Formula  Space group  Functional  Energy per atom referenced to the R3m structure [meV atom⁻¹]
4H-SiC  P6_3mc  DFT (LDA)  -0.39